Computed values

Q: What does PBEsol give for Mg-doped layered hexagonal BeO (8.33% of cation sites, layers held flat) (0 GPa, Be44Mg4O48 quasirandom supercell, single configuration) (remark: not checked against measurements)?
A: The cell parameter a is 2.763 angstrom and the c lattice parameter is 4.813 angstrom.